lithium yttrium nitride Li2Y6N7 (R-3m, rhombohedral) by DFT (r2SCAN) -> bulk modulus B0 147 GPa
CuIn5Se8 (P-42m) by r²SCAN+rVV10 -> bulk modulus B0 37 GPa
Ge3Se2S (P21/m, monoclinic) by r²SCAN+rVV10 -> bulk modulus B0 28 GPa
CaAg2 intermetallic (Imma, orthorhombic) by DFT (PBEsol) -> bulk modulus B0 59 GPa